With optB88-vdW, we obtain for In3Au6Bi2Sb (space group P1, No. 1) (remark: doubtful: it includes the strain energy of another functional's geometry) a mixing enthalpy with respect to Pm InAu2Sb and Pm InAu2Bi of 5.321 meV/atom.